Calculated properties

| Formula | Space group | Method | Formation energy [eV per atom] |
|---|---|---|---|
| Mn$_5$SrP$_3$ | Cmcm | DFT-r2SCAN | -0.7 |
| Pd$_6$La$_2$BSb | R$\bar{3}$m | DFT-r2SCAN | -0.8 |
| CaAc2HfO6 | P21/c | DFT-r2SCAN | -3.7 |
| NiBa$_2$P$_3$ | P2$_1$/c | DFT-r2SCAN | -1.0 |
| MnAc$_2$LiO$_6$ | Fm$\bar{3}$m | r²SCAN+U | -2.9 |
| Ir$_2$TiCaGe | I$\bar{4}$m2 | DFT-r2SCAN | -0.8 |
| Ru$_2$Ca$_2$Si$_2$B | C2/m | DFT-r2SCAN | -0.7 |
| KMgRhCl6 | P312 | r²SCAN+rVV10 | -1.7 |
| Zn$_2$Pt$_5$Mn | I4/mmm | DFT-r2SCAN | -0.5 |
| Sn$_2$NiTi$_5$ | Pm | DFT-r2SCAN | -0.3 |
| TiMnSr$_2$O$_5$ | Ima2 | r²SCAN+U | -3.0 |
| MoCrF$_5$ | P2$_1$/c | r²SCAN+U | -2.7 |
| AlNiS$_2$ | I2$_1$2$_1$2$_1$ | DFT-r2SCAN | -0.9 |
| SnAgCe | P6$_3$mc | DFT-r2SCAN | -0.7 |
| InCu$_3$O$_6$ | Cmmm | DFT-r2SCAN | -0.9 |
| Pt$_6$ThY | P4/mmm | DFT-r2SCAN | -1.1 |